Task: estimate the PBEsol result for the (0 0 1) surface plane of Ruddlesden-Popper barium orthostannate in I4/mmm (6.6 Å thick).
Answer: E_vac − E_CBM 1.32 eV

Q: What does HSE06 give for a 2D sheet of HfS₂ (hafnium disulfide)?
A: The E_vac − E_CBM is 4.84 eV.

Task: estimate the PW91 result for the (1 1 0) surface plane of AlScGaN₃ in I4mm (6.5 Å thick).
Answer: E_vac − E_CBM 2.76 eV

Q: What does PBE+D3(BJ) give for a 2D sheet of ZnBi₂Se₄ in R3̄m (1-layer-thick film)?
A: The E_vac − E_CBM is 4.70 eV.

Task: estimate the PBE+D3(BJ) result for a 2D sheet of MoSeTe in R3m (3 ML) (remark: doubtful).
Answer: E_vac − E_CBM 5.06 eV

Task: estimate the PBE result for the (1 1 0) surface plane of β-lithium antimonide (9.3 Å thick).
Answer: E_vac − E_CBM 2.87 eV
Experiment gives Li3Sb (hexagonal, P63/mmc) an electron affinity of 2.9 eV (n-type).

Q: What does MS2 give for the (1 0 0) surface plane of SnGeSi₄ in Imm2 (H-terminated 4.0 Å slab)?
A: The E_vac − E_CBM is 3.09 eV.

Q: What does RPBE give for the (010) surface of NbVO5 in Cm (9.3 Å film)?
A: The E_vac − E_CBM is 4.66 eV.

Q: What does r2SCAN give for the (112̄0) surface plane of ordered InP₀.₅Sb₀.₅ in P3m1 (17.8 Å thick)?
A: The E_vac − E_CBM is 4.30 eV.

Task: estimate the HSE06@PBE result for a 2D sheet of Bi₂Te₃ (bismuth telluride) in R3̄m (1-layer-thick film).
Answer: E_vac − E_CBM 4.09 eV
As measured, Bi2Te3 (R-3m) has an electron affinity of 5.2 eV.

Q: What does HSE06 give for a 2D sheet of CuI (copper(I) iodide) in P3m1 (1-layer-thick film)?
A: The E_vac − E_CBM is 2.29 eV.
As measured, CuI (F-43m) has an electron affinity of 3 eV.

Task: estimate the PBEsol result for the (0 0 1) surface plane of CaMgO₄ in P2₁/c (5.2 Å thick).
Answer: E_vac − E_CBM 1.54 eV